crystal; symmetry; method; calculated band gap Eg [eV]
orthorhombic CsAl2OF5; #74; HSE06; 6.3
orthorhombic Ta3Ir3ZnSb2; #44; HSE06; 1.2